{"formula": "ZnSnTeO6", "sg": "P42nm, No. 102", "case": "temperature: 300", "xc": "Boltzmann equation in PET-MAD, on a structure that the potential relaxed and DFT didn't", "orientationally averaged κph at T = 300 K from the BTE with MLIP force constants [W m-1 K-1]": 14.01, "phonon thermal conductivity in the direction of highest conductivity at 300 K from Boltzmann transport calculations with an ML potential [W m-1 K-1]": 14.21, "κL along the lowest-κ direction at 300 K (MLIP, BTE) [W m-1 K-1]": 13.62, "anisotropy factor κ_lat(max)/κ_lat(min) at T = 300 K from the BTE with MLIP force constants": 1.04, "average lattice thermal conductivity without isotope scattering at 300 K from the Boltzmann transport equation with a machine-learned interatomic potential [W m-1 K-1]": 14.39, "MLIP-BTE average phonon linewidth normalized by frequency at 300 K [%]": 1.27}
{"formula": "ZnGa2GeAs4", "sg": "I-42m, No. 121", "case": "temperature: 300", "xc": "Boltzmann equation in PET-MAD, on a structure that the potential relaxed and DFT didn't", "orientationally averaged κph at T = 300 K from the BTE with MLIP force constants [W m-1 K-1]": 25.65, "phonon thermal conductivity in the direction of highest conductivity at 300 K from Boltzmann transport calculations with an ML potential [W m-1 K-1]": 25.68, "κL along the lowest-κ direction at 300 K (MLIP, BTE) [W m-1 K-1]": 25.60, "anisotropy factor κ_lat(max)/κ_lat(min) at T = 300 K from the BTE with MLIP force constants": 1.00, "average lattice thermal conductivity without isotope scattering at 300 K from the Boltzmann transport equation with a machine-learned interatomic potential [W m-1 K-1]": 26.45, "MLIP-BTE average phonon linewidth normalized by frequency at 300 K [%]": 0.56}
{"formula": "Tl2In10Sn3Te19", "sg": "C2, No. 5", "case": "temperature: 300", "xc": "Boltzmann equation in PET-MAD, on a structure that the potential relaxed and DFT didn't", "orientationally averaged κph at T = 300 K from the BTE with MLIP force constants [W m-1 K-1]": 0.21, "phonon thermal conductivity in the direction of highest conductivity at 300 K from Boltzmann transport calculations with an ML potential [W m-1 K-1]": 0.24, "κL along the lowest-κ direction at 300 K (MLIP, BTE) [W m-1 K-1]": 0.17, "anisotropy factor κ_lat(max)/κ_lat(min) at T = 300 K from the BTE with MLIP force constants": 1.40, "average lattice thermal conductivity without isotope scattering at 300 K from the Boltzmann transport equation with a machine-learned interatomic potential [W m-1 K-1]": 0.21, "MLIP-BTE average phonon linewidth normalized by frequency at 300 K [%]": 3.37}
{"formula": "Li6BeCl8", "sg": "P-42m, No. 111", "case": "temperature: 300", "xc": "Boltzmann equation in PET-MAD, on a structure that the potential relaxed and DFT didn't", "orientationally averaged κph at T = 300 K from the BTE with MLIP force constants [W m-1 K-1]": 2.54, "phonon thermal conductivity in the direction of highest conductivity at 300 K from Boltzmann transport calculations with an ML potential [W m-1 K-1]": 2.79, "κL along the lowest-κ direction at 300 K (MLIP, BTE) [W m-1 K-1]": 2.42, "anisotropy factor κ_lat(max)/κ_lat(min) at T = 300 K from the BTE with MLIP force constants": 1.15, "average lattice thermal conductivity without isotope scattering at 300 K from the Boltzmann transport equation with a machine-learned interatomic potential [W m-1 K-1]": 2.59, "MLIP-BTE average phonon linewidth normalized by frequency at 300 K [%]": 2.70}